Calculated properties

ZrMgN2 (space group P4/mmm) by r2SCAN meta-GGA -> density 5.27 g/cm³, cohesive energy 5.78 eV/atom, states at Fermi level 0.13 per eV per atom
Sn2Cu2Ba (space group P4/nmm) by r2SCAN meta-GGA -> density 7.09 g/cm³, energy above competing phases 65 meV/atom, cohesive energy 3.62 eV/atom, states at Fermi level 0.44 per eV per atom
RuWB (space group Cmcm), no spin by r2SCAN meta-GGA -> density 14.06 g/cm³, cohesive energy 6.94 eV/atom, states at Fermi level 0.691 per eV per atom
FeCaAs (space group Pnma) by r2SCAN meta-GGA -> density 4.80 g/cm³, cohesive energy 3.86 eV/atom, states at Fermi level 0.183 per eV per atom